DFT results

Crystal & Symmetry & Method & Remark & Result \\
\hline
SrMgZn2 & R-3m & GGA-PBEsol & - & Debye temperature (elastic) 233.8 K \\
Zr$_2$Si$_3$C$_4$Ge & I$\bar{4}$m2, No. 119 & HSE & without LO-TO splitting & maximum zone-center phonon frequency (no LO-TO splitting) 728 cm-1 \\